Simulation summary

* cubic cesium tin trichloride (space group Pm$\bar{3}$m): GGA-PBEsol mean electron mass 0.14 m_e
* Ga$_{6}$SSe$_{2}$Te$_{3}$, 2D form: r²SCAN (remark: doubtful) ionization energy 5.73 eV
* HfO$_{8}$Zr$_{3}$ (space group P$\bar{4}$m2), ε = +2.4% along [110], all other strain components zero: GLLB-SC mean electron mass 1.06 m_e
* Ni$_{3}$PtSi$_{4}$ (space group R3), biaxial ε$_{∥}$ = -1.5%, (0001) plane: PET-OMAD-S (machine-learned potential) energy relative to the unstrained cell 2.560 meV/atom, mean in-plane stress, positive in tension -2.437 GPa